Computed values

We ran DFT-r2SCAN on trigonal Sn₄Ge₇Si [P3m1] (biaxial ε∥ = -2%, (0001) plane) (remark: doubtful) and found that its elastic strain energy is 8.732 meV atom⁻¹.
We ran DFT-PBEsol on rhombohedral KCa₂InCl₆ [R3] and found that its arithmetic mean of the Voigt and Reuss shear moduli is 9.26 GPa, its modulus of elasticity (Hill average) is 24.70 GPa, its C11 is 42.26 GPa, its C12 is 25.16 GPa and its C13 is 18.55 GPa.
We ran vdW-DF-C09 on tetragonal NiCu₂In [P4/mmm] and found that its N(E) within ~0.2 eV of EF is 0.484 states/eV per atom and its average electron speed at the Fermi level is 5.912 10⁵ m/s.
When cubic MgNbOsGa [F-43m] is calculated with CAM-B3LYP, the cell volume per atom is 15.3 Å3/atom.